Computed values

When orthorhombic (HPOI₃)(AsF₆) in Pnma, no. 62 is calculated with HSE06 hybrid DFT, the theoretical electronic band gap is 3.29 eV.

We ran HSE06 hybrid DFT on monoclinic Ba₂SiSe₄ in P2₁/m, no. 11 and found that its theoretical electronic band gap is 3.25 eV.